First-principles data

gallium arsenide (GaAs) (F-43m), ordered alloy with Bi on 1 of 8 As sites, F-43m Ga8As7Bi cell, zero net charge, (111)[11-2] shear deformation with all other strains free to relax by RPBE → true shear stress (at 1.4% shear strain) 0.40 GPa, true shear stress (at 3.5% shear strain) 0.97 GPa, true shear stress (at 7% shear strain) 1.84 GPa, true shear stress (at 10.5% shear strain) 2.57 GPa, true shear stress (at 14% shear strain) 3.16 GPa, true shear stress (at 17.5% shear strain) 3.62 GPa
low-cristobalite SiO2(101) (single-silanol coverage: 4.9 nm⁻²), band of the bend of OH bonded to Hf and Si (mixed with the Si-O stretch of OH bonded to Si; bend of OH bonded to Si; 2 modes per cell) at the reacting site before the step Hf-O-H* + SiH3(NiPr2) → Hf-O-SiH3* + HNiPr2 (earlier: HfCl4 binds at O-H and loses Cl as HCl, then H2O replaces the grafted group's Cl with OH, releasing HCl (three times)), supercell cross-section 1.6 nm² by r2SCAN+rVV10 (remark: such values missed their lab check in r2SCAN+rVV10) → harmonic wavenumber of the band's lowest mode 996 cm-1, harmonic wavenumber of the band's highest mode 1015 cm-1, harmonic wavenumber (as seen by a field normal to the surface) 996 cm-1, harmonic wavenumber (as seen by a field parallel to the surface) 1005 cm-1
a-In–Ga–Zn–O with cation ratio In:Ga:Zn = 1:2:1, O atom (bonded to 2 In and 2 Ga; 3.55 Å from the defect) at an O vacancy holding one H (charge +1; as H on metal; the missing O was bonded to 2 In, 1 Ga and 1 Zn; nearest metals Zn at 2.0 Å, In at 2.2 Å, In at 2.3 Å, Ga at 2.5 Å and In at 3.3 Å) by HSE06 on r2SCAN geometries (remark: such values missed their lab check; a learned potential made the glass) → quadrupole coupling C_Q of ¹⁷O 2.27 MHz
interstitial C in a bcc W Σ27 (1 -4 1)/(-11 -4 5) asymmetric GB with 35.4° misorientation, rank 55 among 77 sites, lowest MLIP energy first, solute density 0.78 nm⁻² by DFT (r2SCAN) (remark: not checked against measurements; may depend on the cell's size) → segregation energy from its most stable site in bulk W (negative if bound) -0.76 eV
titanium aluminum carbide (Ti2AlC) (P6_3/mmc), migration of the niobium interstitial by DFT (r2SCAN) → magnetic moment of Nb (in the lowest state) 0 μB, relaxation volume (in the lowest state) 13.4 Å³, shortest Nb-C distance (in the lowest state) 2.16 Å
elementary step Co(CO)3(NO)* → Co(CO)2(NO)* + CO* over the Al/Co termination of CoAl(110) after deposition of 14.3 Al atoms per nm², cell cross-section 0.91 nm^2 by rev-vdW-DF2 (remark: this method missed its lab check on clean surfaces' barriers; the surface itself rearranges; the layer rearranges into a lower form than its reference; an adsorbed state may be short-lived; only an estimate, as no saddle converged) → activation barrier from the adsorbed reactant 0.41 eV
bare β-Si3N4 (0001) surface, Si atom (bonded to 3 H and Si; 2.5 Å above the adsorbate-free surface's top heavy atom) of intact adsorbed Si2H6, adsorbed at an areal density of 0.67/nm² by r2SCAN+rVV10 (remark: the surface is metastable, as it has a lower form; at best metastable, as a reacted form is lower) → shortest bond length Si-H 1.47 Å, longest bond length Si-H 1.49 Å, bond length Si-Si 2.33 Å
Cu (Fm-3m), ordered alloy with Ru on 1 of 16 Cu sites, Cu15Ru (neutral, Im-3m), loaded in tension along [110] with the transverse and shear stresses relaxed by DFT (r2SCAN) (remark: not checked against measurements; run without spin, though a magnetic state lies lower at the highest stress; earlier instabilities weren't tested) → ideal tensile strength (first peak of the true stress) 5.20 GPa, engineering tensile strain at the peak stress 6.8 %, change in the ideal tensile strength from the pure host's -4.2 %
reaction Me-amd* → CH3NC(CH3)NCH2* + H* on Al/Cu-terminated η2-CuAl(001) (axes b < c < a), Me-amd: N,N'-dimethylacetamidinate by r2SCAN+rVV10//rev-vdW-DF2 (remark: the same calculation in rev-vdW-DF2 missed its lab check) → activation barrier from the adsorbed reactant 1.77 eV
P diffusion along the (11-22)[1-100] symmetric tilt grain boundary in hcp Ru by DFT-PBEsol (remark: the same calculation in r2SCAN missed its lab check) → segregation energy from its most stable site in bulk Ru (negative if bound) -0.63 eV
MoCp2Cl2 adsorbed on Mo(110) precovered with 9.1 O per nm², cell cross-section 1.75 nm^2 by rev-vdW-DF2 → net Bader charge on the adsorbate -0.02 e, work function change on adsorption -1.93 eV, highest harmonic wavenumber of the adsorbate 3188 cm-1
HfO2 on Ge(001), Ge atom (bonded to 1 F at 1.78 Å and 3 Ge at 2.45 to 2.46 Å; bonded to the added F; 0.7 Å into the Ge from the interface) at a Ge dangling bond (backed by three Ge) with added F (charge 0; 0.1 Å into the amorphous HfO2 from the interface) in a stack by PBEsol ΔSCF on HSE06 geometries (remark: atoms' shifts narrowly missed their lab check; one small model of the interface; includes a wider rearrangement of the stack; atoms move off their sites) → core-level Ge 2p binding-energy shift (relative to the same atom without the defect) 0.32 eV, initial-state part of the Ge 2p shift (relative to the same atom without the defect) 0.12 eV, final-state (screening) part of the Ge 2p shift (relative to the same atom without the defect) 0.20 eV
non-crystalline CaMgSi2O6, one N2 molecule, at one cell's bottleneck, in a ring of 2 Ca, 1 Mg, 4 Si and 7 O atoms, centred 2.17 Å from the nearest atom of the undisturbed glass, closest contact N to O 2.43 Å by PBE0-D3(BJ) on r2SCAN+rVV10 geometries (remark: not checked against measurements; a learned potential made the glass; bonds of the glass change) → barrier to permeation (highest point of the easiest path through the glass, relative to the free gas) 1.80 eV, barrier to diffusion (highest point of the easiest path through the glass, relative to the lowest site) 2.13 eV
reaction ScBr* + H* → Sc* + HBr* on Sc/Si-terminated ScSi(010) (axes c < a < b) by RPBE//rev-vdW-DF2 (remark: this method puts whole depositions too far uphill) → reaction energy (each species adsorbed separately) 3.12 eV
monoclinic HfO2, boron at an interstitial site (B_i), optimal growth conditions for doping, B at -0.17 eV on a chemical-potential scale where the pure element is 0 by r2SCAN with HSE06 band edges (remark: a lower state may be missing; not checked against measurements) → formation energy with Fermi level at valence band top (charge -2) 14.14 eV
a free-standing (001) film of 6 cation layers cut from antipolar orthorhombic (Pbca) ZrO2, indexed on a 10.1 × 5.3 × 5.1 Å cell, bare, doped with 1 Ti for Zr per 53 Å² cell, dopants in the outermost cation layer by PBEsol on r2SCAN+rVV10 geometries (remark: not checked against measurements) → solution energy (taking up rutile TiO2 and giving off monoclinic ZrO2) -0.429 eV per Ti, change on doping in the vacuum-level step (face near the dopants minus far face) 0.17 eV
hafnium zirconium oxide (HfZrO4) (Pc), aluminum dopant on a hafnium site (Al_Hf), net magnetization 1 μB (q = 0), 0 μB (q = -1) by hybrid DFT (HSE06) (remark: the same atoms are lower as another defect; the host also self-traps holes; such energies were too low in their lab check) → vertical photoionization energy (hole release from charge 0) 2.55 eV
insertion channel of the gas-phase SiF2 + B(CH3)3 reaction leading to CH3B(CH3)SiF2CH3 by ωB97X-D3(BJ) → B-C distance (broken bond, in the product) 3.29 Å, B-C Mayer bond order (broken bond, in the product) 0.00, B-Si distance (new bond in the product) 2.02 Å, B-Si Mayer bond order (new bond in the product) 0.93, Si-C distance (new bond in the product) 1.85 Å, Si-C Mayer bond order (new bond in the product) 1.13
calcium fluoride (CaF2) (Fm-3m), native fluorine interstitial complexed with an yttrium dopant on a calcium site (F_i–Y_Ca), minimum-energy configuration at every charge state by hybrid DFT (HSE06) (remark: not checked against measurements) → change in formation energy at a hydrostatic volume change of -1.5% (charge 0) 30 meV, change in formation energy at a hydrostatic volume change of +1.5% (charge 0) -27 meV, change in formation energy at -2% biaxial strain in the (001) plane in the most favourable orientation (charge 0) 48 meV, change in formation energy at +2% biaxial strain in the (001) plane in the most favourable orientation (charge 0) -68 meV, change in formation energy at -1% strain under uniaxial stress along [110] in the most favourable orientation (charge 0) 8 meV, change in formation energy at +1% strain under uniaxial stress along [110] in the most favourable orientation (charge 0) -6 meV
wurtzite GaN alloyed with Zn and Hf at 16.7% and 16.7% of the cation sites, respectively, (0001) film with εxx = εyy = -2% in the film plane, one Ga32Zn8Hf8N48 SQS supercell, all dipoles reversed together via the layered hexagonal structure by DFT (LDA) (remark: the same calculation in r2SCAN+rVV10 missed its lab check; real films switch at far lower fields) → intrinsic coercive field from the path's steepest slope (forward) 39.3 MV/cm, intrinsic coercive field from the path's steepest slope (backward) 38.8 MV/cm
a-In–Ga–Zn–O with cation ratio In:Ga:Zn = 1:4:1, O atom (bonded to 2 Ga and 2 Zn at 1.88 to 2.15 Å), defect-free, melt-quenched sample 7 by HSE06 on r2SCAN geometries (remark: such values missed their lab check; a learned potential made the glass) → quadrupole coupling C_Q of ¹⁷O -1.63 MHz
β-SiC, oxygen dopant on a carbon site (O_C), net charge: +1, unpaired electrons: 1 by HSE06 (partly with r2SCAN force constants) + T-matrix (remark: not checked against measurements; the defect's scattering is probably a little low; a charged defect's resonance can depend on the cell's size; leaves out scattering by the defect's spin or reorientation) → lowest resonant phonon-scattering frequency (sharp or broad, from the scattering phase shifts) 4.9 THz
palladium silicide (Pd2Si) (P-62m), chromium diffusing by the vacancy mechanism, replacing palladium, with a palladium-site vacancy as its partner by RPBE on r2SCAN geometries (remark: the same calculation in r2SCAN missed its lab check) → activation energy of diffusion at a fixed vacancy concentration 0.92 eV
zinc-blende GaP, antimony dopant on a gallium site (Sb_Ga), minimum-energy configuration at every charge state by DD-r2SCAN (remark: not checked against measurements) → isotropic principal value of the elastic dipole (positive if it expands the crystal) (charge +2, Fermi level at the valence band top) 7.7 eV